With MACE-MPA-0 (machine-learned potential), we obtain for MgCd2ZnSe4 (space group R3m) an average volume per atom of 27.8 A^3/atom.
With DFT (LDA), we obtain for orthorhombic K₂PtS₂ (space group Immm, no. 71) a formation energy of -1.08 eV atom⁻¹.
With DFT-PBEsol, we obtain for hexagonal Ti₃AuN (space group P6₃/mmc, no. 194) a formation energy of -1.05 eV atom⁻¹.
Calculations on hexagonal KAlSi (space group P6₃/mmc, no. 194) with PET-OMat-S+D3(BJ) (machine-learned potential) (remark: without LO-TO splitting) yield a maximum zone-center phonon frequency (no LO-TO splitting) of 442 cm⁻¹.